First-principles data

compound  space group  functional  result
Ti$_{5}$Sn$_{3}$Si  P6$_{3}$/mcm, No. 193  r2SCAN meta-GGA  electrons per atom (filled shells, Ti 3d) 3.0; band centre from the Fermi level (filled shells, Ti 3d) -1.52 eV; electrons per atom (filled shells, Sn 5s) 1.4; band centre from the Fermi level (filled shells, Sn 5s) -7.90 eV; electrons per atom (filled shells, Sn 5p) 3.1; band centre from the Fermi level (filled shells, Sn 5p) -2.91 eV
LaNi$_{3}$Pt$_{2}$  P6/mmm, No. 191  r2SCAN meta-GGA  electrons per atom (filled shells, Pt 5d) 9.0; band centre from the Fermi level (filled shells, Pt 5d) -3.37 eV
Gd$_{6}$IrO$_{12}$  R$\bar{3}$, No. 148  r2SCAN meta-GGA  electrons per atom (filled shells, O 2p) 4.9; band centre from the valence band top (filled shells, O 2p) -2.10 eV
ZrIr$_{2}$Si$_{2}$  I4/mmm, No. 139  r2SCAN meta-GGA  electrons per atom (filled shells, Zr 4d) 3.0; band centre from the Fermi level (filled shells, Zr 4d) -2.81 eV; electrons per atom (filled shells, Ir 5d) 8.1; band centre from the Fermi level (filled shells, Ir 5d) -4.00 eV; electrons per atom (filled shells, Si 3p) 2.9; band centre from the Fermi level (filled shells, Si 3p) -5.05 eV
VMnCoRu  F$\bar{4}$3m, No. 216  r2SCAN meta-GGA  electrons per atom (filled shells, V 3d) 3.8; band centre from the Fermi level (filled shells, V 3d) -2.44 eV; electrons per atom (filled shells, Mn 3d) 5.6; band centre from the Fermi level (filled shells, Mn 3d) -2.69 eV; electrons per atom (filled shells, Co 3d) 7.8; band centre from the Fermi level (filled shells, Co 3d) -2.37 eV
TiNbAl$_{2}$  P4/mmm, No. 123  r2SCAN meta-GGA  electrons per atom (filled shells, Ti 3d) 2.9; band centre from the Fermi level (filled shells, Ti 3d) -1.56 eV; electrons per atom (filled shells, Nb 4d) 4.5; band centre from the Fermi level (filled shells, Nb 4d) -2.08 eV; electrons per atom (filled shells, Al 3p) 2.3; band centre from the Fermi level (filled shells, Al 3p) -3.19 eV
C14H11DyN2O11  P-1  r²SCAN+rVV10  electrons per atom (filled shells, N 2p) 3.5; band centre from the valence band top (filled shells, N 2p) -3.72 eV; electrons per atom (filled shells, H 1s) 0.5; band centre from the valence band top (filled shells, H 1s) -6.12 eV; electrons per atom (filled shells, Dy 5d) 1.2; band centre from the valence band top (filled shells, Dy 5d) -3.23 eV
HfMn$_{6}$Sn$_{6}$  P6/mmm, No. 191  r2SCAN meta-GGA  electrons per atom (filled shells, Hf 5d) 3.2; band centre from the Fermi level (filled shells, Hf 5d) -2.01 eV; electrons per atom (filled shells, Mn 3d) 5.7; band centre from the Fermi level (filled shells, Mn 3d) -2.72 eV; electrons per atom (filled shells, Sn 5s) 1.5; band centre from the Fermi level (filled shells, Sn 5s) -7.78 eV